Simulation summary

[PBEsol] NaCrO2 in C2/m: atomic volume = 10.0 A^3/atom
[SevenNet-l3i5 (machine-learned potential)] rhombohedral IrCoGe₂Si₂ in R3̄m, No. 166: bulk modulus = 145 GPa
[PBE] orthorhombic scandium orthoniobate in Cmmm, No. 65, [010] axis strained uniaxially by -1.5%: lattice parameter along the a axis = 6.700 Å, length of lattice vector b = 6.815 Å, lattice parameter c = 3.148 Å, density = 4.664 g cm⁻³, average nearest-neighbor distance = 2.007 Å, shortest O–X distance (X in the first shell) = 1.964 Å
[PBE] cubic InPd₂Ni in F4̄3m, No. 216: atomic volume = 15.6 A^3/atom